| formula | symmetry | case | functional | lattice constant a [Å] | lattice constant b [Å] | lattice constant c [Å] | mean distance from the doped site to its 3 nearest neighbours [Å] | change in volume per atom [%] |
|---|---|---|---|---|---|---|---|---|
| Sc2IrCrO8 | Cmmm | Cl substituting for O (next to 1 Cr and 2 Sc), 6.25% Cl | DFT-r2SCAN | 6.689 | 6.616 | 6.241 | 2.364 | 4.007 |